Computed values

the study of a defect (r2SCAN+rVV10, against HSE06's band edges) gives Mgᵢ in TiS₂ (titanium disulfide) [R3̄m, no. 166] an interstitial's formation energy in mid-gap, from its element of -3.27 eV.